formula  space group  case  functional  remark  result
TiMn2O6  P-31m  -  HSE06  not the ground state  largest spin moment on one atom 2.891 μB
ordered Ba0.5Sr0.5MgSi  P4mm, tetragonal  neutral antisite Mg on the Ba sublattice, vs. pure elements, 24 atoms/cell  PET-OMat-S (machine-learned potential)  -  defect formation energy 1.4 eV
γ-TiAl  P4/mmm  Pb substituting for Al, 1 in 16  TM  doubtful: it includes the strain energy of another functional's geometry  substitution energy 0.9 eV
Al2As2InSb  P3m1, trigonal  neutral Sb vacancy defect (next to 1 Al and 3 In), vs. pure elements, 48 atoms/cell  r²SCAN+rVV10  -  defect formation energy 1.0 eV
Al4InN8Ti3  P3m1, trigonal  -  r2SCAN  -  volume 12 Å³/atom
Ba4PdZn3  Pmm2, orthorhombic  Hg atom occupying a Zn lattice site (site 3 of 3), 1 of 12 replaced  HSE06  -  substitution energy -0.7 eV
PtNi7Ge5Si3  Pm  Fe substituting for Ni (site 2 of 7), 1 in 14  PBEsol  -  substitution energy 0.3 eV
MgPb6S7  C2/m  (100) surface, 12.9 Å film  LDA  -  electron affinity 3.7 eV
Fe2MnTi3  P4/mmm, tetragonal  Pt atom occupying a Fe lattice site, 25% Pt-doped  PBEsol  -  lattice constant a 2.956 Å; lattice constant c 8.922 Å; mean distance from the doped site to its 8 nearest neighbours 2.627 Å; change in volume per atom 3.952 %
Ag7Au2Ga2(110) surface  C2/m, monoclinic  13.9 Å thick film  HISS  doubtful: it includes the strain energy of another functional's geometry  surface energy 0.8 J/m2
BrO4Rb  Pnma, orthorhombic  -  r2SCAN  -  energy of formation -0.5 eV/atom
Ag2AuRbSe2  C2/m, monoclinic  -  PBEsol  -  volume 29 Å³/atom
NaNpCO5  Pmn21  (100) surface, 4.9 Å film  PBEsol+U+D3(BJ)  -  net moment 0.2 μB/atom
CoSi(100) surface  Pnma, orthorhombic  5.3 Å thick film  r²SCAN+rVV10  -  density of states within about 0.2 eV of the Fermi level 0.460 states/eV per atom; spin polarisation near the Fermi level -30.95 %; largest spin moment on one atom 1.288 μB
Pt4GaSi  P4/mmm  Ge substituting for Ga, 1 in 4  HSE06  doubtful  density of states within about 0.4 eV of the Fermi level 0.160 states/eV per atom
Na2PbMnCl6  R3  S substituting for Cl (site 1 of 2), 1 in 24  DD-PBE0  -  theoretical widest gap near the Fermi level 2.591 eV; theoretical gap between filled and empty levels 2.107 eV; net spin moment of the cell 19 μB; largest spin moment on one atom 4.584 μB
GdO2Rb(11-20) surface  R-3m, rhombohedral  5.3 Å thick film  PBEsol+SOC  -  largest spin moment on one atom 6.723 μB; largest orbital moment on one atom, in size 0.032 μB
Co2AuSi4  R-3m  As substituting for Si (10-fold site), 1 in 16  MS2  -  density of states within about 0.4 eV of the Fermi level 0.366 states/eV per atom
Ag3Al6Ga2  R-3m, rhombohedral  In atom occupying an Al lattice site (next to 9 Al and 3 Ga), 1 of 24 replaced  LDA  doubtful  density of states within about 0.4 eV of the Fermi level 0.330 states/eV per atom
kagome metal KSb5V3  -  Si atom occupying a Sb lattice site (3-fold site), 1 of 15 replaced  r²SCAN+SOC  -  substitution energy 0.4 eV
Sr2Pt4NiGa3  P-4m2  -  PBEsol  -  lattice constant a 4.164 Å; lattice constant c 10.72 Å
Ga2Mo2Ti(100) surface  P4/mbm, tetragonal  10.0 Å thick film  r2SCAN  -  density of states within about 0.2 eV of the Fermi level 0.722 states/eV per atom
ordered Zr0.75Ti0.25Se0.25Te1.75  P3m1, trigonal  I atom occupying a Te lattice site (site 6 of 7), 1 of 21 replaced  MACE-MPA-0 (machine-learned potential)  doubtful: it includes the strain energy of another functional's geometry  substitution energy -0.4 eV
LaYMg5Cd  P4/mmm  -  HSE06  -  transverse speed of sound in a polycrystal 2.638 km/s; elastic Debye temperature 298.3 K